{"formula": "reduced-density amorphous InGaZnO4 (ρ = 5.24 g cm⁻³)", "case": "Zn atom (bonded to 4 O; 3.69 Å from the defect) at an O vacancy (charge +2; the missing O was bonded to 1 In, 2 Ga and 1 Zn; nearest metals Ga at 1.9 Å, Ga at 2.0 Å, Zn at 2.1 Å, In at 2.5 Å and Zn at 3.7 Å)", "xc": "r²SCAN", "remark": "such values missed their lab check; a learned potential made the glass; includes a lasting rearrangement of the glass", "quadrupole coupling C_Q of ⁶⁷Zn [MHz]": 27.7, "field-gradient asymmetry η": 0.42}
{"formula": "amorphous Ga-Zn oxide (Ga:Zn = 1:5)", "case": "Zn atom (bonded to 5 O at 2.03 to 2.09 Å), defect-free, quenched sample 2", "xc": "r²SCAN", "remark": "such values missed their lab check; a learned potential made the glass; the sign means little, as η is near 1", "quadrupole coupling C_Q of ⁶⁷Zn [MHz]": 10.6, "field-gradient asymmetry η": 0.91}
{"formula": "amorphous In-Ga-Zn oxide (In:Ga:Zn = 2:1:2)", "case": "Zn atom (neighbours O at 1.89, 2.00, 2.01 and 2.13 Å; nearest metal Zn at 2.99 Å; 3.56 Å from the defect) at interstitial H (charge +1; as a hydroxyl; nearest metals Ga at 2.3 Å, Zn at 2.5 Å, In at 2.5 Å, Ga at 2.6 Å and Zn at 2.9 Å)", "xc": "LAK on r2SCAN geometries", "remark": "such values missed their lab check; a learned potential made the glass", "quadrupole coupling C_Q of ⁶⁷Zn [MHz]": 27.3, "field-gradient asymmetry η": 0.35}
{"formula": "amorphous phase of In-Ga-Zn-O with 3:1:1 cation stoichiometry", "case": "Zn atom (bonded to 4 O at 1.91 to 2.02 Å), defect-free, melt-quenched sample 2", "xc": "r²SCAN", "remark": "such values missed their lab check; a learned potential made the glass; the sign means little, as η is near 1", "quadrupole coupling C_Q of ⁶⁷Zn [MHz]": -14.0, "field-gradient asymmetry η": 0.96}
{"formula": "amorphous In-Zn oxide (In:Zn = 2:1)", "case": "Zn atom (bonded to 4 O; 3.39 Å from the defect) at an O vacancy holding two H (charge +2; as one H on metal and a hydroxyl; the missing O was bonded to 2 In and 2 Zn; nearest metals In at 2.0 Å, Zn at 2.1 Å, In at 2.7 Å, Zn at 3.3 Å and Zn at 3.4 Å)", "xc": "HSE06 on r2SCAN geometries", "remark": "such values missed their lab check; a learned potential made the glass", "quadrupole coupling C_Q of ⁶⁷Zn [MHz]": 32.1}